We ran r2SCAN on the (10-11) surface of TiCo6Ge6 in P6/mmm (7.6 Å film) and found that its near-Fermi-level density of states (DOS, window half-width ≈ 0.2 eV) is 0.711 states/eV per atom.

We ran PBE on tetragonal Cu2Co(001) surface in I4/mmm, No. 139 (22.0 Å film) and found that its near-Fermi-level density of states (DOS, window half-width ≈ 0.2 eV) is 0.829 states/eV per atom, its spin polarization near the Fermi level is -61.20 % and its highest spin moment of any atom is 1.608 μB.

When orthorhombic ordered TaAs0.5P0.5(010) surface in Imm2, No. 44 (8.5 Å film) is calculated with PBEsol, the near-Fermi-level density of states (DOS, window half-width ≈ 0.2 eV) is 0.662 states/eV per atom.

When the (001) surface of Pt2Mo-type VNi2 in Immm (15.0 Å film) is calculated with LDA, the near-Fermi-level density of states (DOS, window half-width ≈ 0.2 eV) is 1.082 states/eV per atom.

We ran r2SCAN on monoclinic ordered Ta0.5Nb0.5C(010) surface in C2/m, No. 12 (6.3 Å film) and found that its near-Fermi-level density of states (DOS, window half-width ≈ 0.2 eV) is 0.379 states/eV per atom.

We ran LDA on cubic molybdenum(111) surface in Im-3m, No. 229 (3.6 Å film) and found that its near-Fermi-level density of states (DOS, window half-width ≈ 0.2 eV) is 1.838 states/eV per atom.

We ran vdW-DF-cx on a sheet of ZrSnSe4 in C2/m (4 layers) and found that its near-Fermi-level density of states (DOS, window half-width ≈ 0.2 eV) is 0.266 states/eV per atom.

We ran LDA on monoclinic Cu6Ni(100) surface in C2/m, No. 12 (8.3 Å film) and found that its near-Fermi-level density of states (DOS, window half-width ≈ 0.2 eV) is 0.426 states/eV per atom.

We ran PBE on trigonal V2CaAs2 in P-3m1, No. 164 and found that its near-Fermi-level density of states (DOS, window half-width ≈ 0.2 eV) is 0.481 states/eV per atom, its Voigt–Reuss–Hill shear modulus is 35.39 GPa, its isotropic Young's modulus in the Voigt–Reuss–Hill (VRH) scheme is 93.13 GPa, its stiffness matrix element C11 is 136.6 GPa, its stiffness matrix element C12 is 77.66 GPa and its stiffness matrix element C13 is 46.32 GPa.

When MoN in P63/mmc is calculated with PBEsol, the near-Fermi-level density of states (DOS, window half-width ≈ 0.2 eV) is 0.381 states/eV per atom.

We ran revPBE+D3(BJ) on CaC2-type lutetium dicarbide and found that its near-Fermi-level density of states (DOS, window half-width ≈ 0.2 eV) is 0.227 states/eV per atom and its average band velocity magnitude at EF is 10.27 10⁵ m/s.

We ran PBE on monoclinic NiPt3Fe2(001) surface in P2/m, No. 10 (19.8 Å film) and found that its near-Fermi-level density of states (DOS, window half-width ≈ 0.2 eV) is 1.028 states/eV per atom, its spin polarization near the Fermi level is -58.55 % and its highest spin moment of any atom is 3.123 μB.

When monoclinic ZrHf5N6(100) surface in C2/m, No. 12 (9.7 Å film) is calculated with PBEsol, the near-Fermi-level density of states (DOS, window half-width ≈ 0.2 eV) is 0.363 states/eV per atom.

When orthorhombic Ti2ZrN3(010) surface in Immm, No. 71 (8.7 Å film) is calculated with PBEsol, the near-Fermi-level density of states (DOS, window half-width ≈ 0.2 eV) is 0.482 states/eV per atom.

We ran rev-vdW-DF2 on hexagonal Re3N(11-20) surface in P-6m2, No. 187 (8.4 Å film) and found that its near-Fermi-level density of states (DOS, window half-width ≈ 0.2 eV) is 0.645 states/eV per atom.

When hexagonal LaSr in P-6m2, No. 187 is calculated with optB88-vdW, the near-Fermi-level density of states (DOS, window half-width ≈ 0.2 eV) is 1.646 states/eV per atom and the average band velocity magnitude at EF is 2.188 10⁵ m/s.

We ran PBE on monoclinic ordered Ga0.4Al0.6 in C2/m, No. 12 and found that its near-Fermi-level density of states (DOS, window half-width ≈ 0.2 eV) is 0.405 states/eV per atom.

When hexagonal manganese monoselenide(10-10) surface in P6_3/mmc, No. 194 (6.5 Å film) is calculated with LDA (remark: not the ground state), the near-Fermi-level density of states (DOS, window half-width ≈ 0.2 eV) is 0.800 states/eV per atom, the spin polarization near the Fermi level is -1.32 % and the highest spin moment of any atom is 3.540 μB.

When orthorhombic Co2W2BAs(100) surface in Pmn2_1, No. 31 (5.1 Å film) is calculated with PBEsol, the near-Fermi-level density of states (DOS, window half-width ≈ 0.2 eV) is 0.904 states/eV per atom.

When AgCuO2 in C2/m is calculated with LDA, the near-Fermi-level density of states (DOS, window half-width ≈ 0.2 eV) is 0.383 states/eV per atom and the average band velocity magnitude at EF is 2.090 10⁵ m/s.

When hexagonal diamond elemental tin(0001) surface (15.4 Å film, hydrogen-capped) is calculated with PBE+D3 (remark: doubtful), the near-Fermi-level density of states (DOS, window half-width ≈ 0.2 eV) is 0.025 states/eV per atom.

When the (10-10) surface of NiAs-type CrSb in P63/mmc (7.0 Å film) is calculated with r2SCAN, the near-Fermi-level density of states (DOS, window half-width ≈ 0.2 eV) is 0.344 states/eV per atom and the highest spin moment of any atom is 3.297 μB.

We ran PBEsol on trigonal W2Ta(10-10) surface in P-3m1, No. 164 (15.8 Å film) and found that its near-Fermi-level density of states (DOS, window half-width ≈ 0.2 eV) is 0.701 states/eV per atom.

We ran revPBE on monoclinic ordered Hf0.5Ti0.5GeSi in C2, No. 5 and found that its near-Fermi-level density of states (DOS, window half-width ≈ 0.2 eV) is 0.338 states/eV per atom.